DFT results

According to RPBE-D3//r2SCAN+rVV10, Si(OEt)4 adsorbed on bare monoclinic HfO2(001) (coverage 0.95 per nm², reacted: split into SiC6H15O3 (on Hf and O) and C2H5O (on Hf), 1 Si-O bond opened) (remark: not checked against measurements; the surface is metastable, as it has a lower form; other products may be lower) has a reaction energy for chemisorption from the gas, with reaction at the surface (negative = exothermic) of -3.31 eV.